Calculated properties

- (101)-oriented SiO2 in the alpha-cristobalite phase with 4.9 surface F atoms per nm², etch step (*O)2SiF2 + CF4(g) → (*O)SiF3 + *OCF3 (CF4 breaking the Si-O back bond; once the site has reacted with 1 HF), simulation cell of 1.63 nm²: r2SCAN+rVV10 (remark: charges from the smooth valence density) net charge of the gas-derived atoms at the transition state from Bader analysis -0.05 e, q_Bader summed over the atoms from the gas (adsorbed product state) -0.27 e